Computed values

optB88-vdW+SOC predicts that ZrSn5O3 (P31m) (remark: doubtful) has a DOS within ~0.2 eV of EF of 0.460 states/eV per atom. PBEsol predicts that Ge4Si3C (Pm) (under biaxial strain of -3.6% in the (100) plane) has a DOS within ~0.2 eV of EF of 0.197 states/eV per atom, a strain energy per atom of 27.81 meV/atom and a mean in-plane stress (negative in compression) of -6.595 GPa. LDA predicts that Ga2Se2Te (R3m) has a DOS within ~0.2 eV of EF of 0.298 states/eV per atom. MS-B86bl predicts that Y3LuB4 (Cm) (under biaxial strain of -1.6% in the (001) plane) has a DOS within ~0.2 eV of EF of 0.615 states/eV per atom, a strain energy per atom of 6.087 meV/atom and a mean in-plane stress (negative in compression) of -3.218 GPa. WC gives ZrPdTe4 (P-3m1) a DOS within ~0.2 eV of EF of 0.359 states/eV per atom. SCAN gives TaW4Mo (Cmm2) a DOS within ~0.2 eV of EF of 0.398 states/eV per atom. TPSS gives CuPt4Al5 (P4/m) a DOS within ~0.2 eV of EF of 0.315 states/eV per atom. LDA+SOC predicts that CoCu4In (F-43m) (remark: not the ground state) has a DOS within ~0.2 eV of EF of 0.722 states/eV per atom, a largest local magnetic moment (spin contribution) of 0.836 μB and a maximum absolute site-resolved orbital moment m_orb of 0.140 μB.